Simulation summary

| Compound | Symmetry | System | experimental value | Method | Calculated band gap E_g [eV] |
|---|---|---|---|---|---|
| TaI4Br | I4 | - | - | HSE06 hybrid DFT | 2.03 |
| BiSnO2Cl | I4mm | - | - | HSE06 hybrid DFT | 2.46 |
| rubidium thallium fluoride (Rb3TlF6) | I4/mmm | - | - | PBE0 | 5.87 |
| cesium platinum antimonide (CsPt4Sb2) | Cmmm | - | - | r2SCAN+rVV10 | 0.00 |
| cobalt nickel hydride (CoNi7H) | F-43m | - | - | r2SCAN meta-GGA | 0.00 |
| ScBN2 | R-3m | - | - | HSE06 hybrid DFT | 3.29 |
| cesium cadmium tin arsenide (Cs2Cd3SnAs4) | Ibam | - | - | HSE06 hybrid DFT | 0.98 |
| copper manganese telluride (Cu2Mn3Te4) | P-42m | - | - | r2SCAN+rVV10 | 1.01 |
| lithium thallium zinc selenide (LiTlZn2Se4) | I-42m | - | - | r2SCAN+rVV10 | 1.27 |
| wurtzite magnesium telluride | - | - | band gap 3.49 eV (β, wurtzite, direct) | r2SCANh | 3.65 |
| scandium chromium aluminum carbide (Sc2Cr4Al3C3) | C2/m | non-spin-polarized | - | r2SCAN meta-GGA | 0.00 |
| potassium thallium chloride (KTlCl2) | R-3m | - | - | r2SCAN+rVV10 | 4.05 |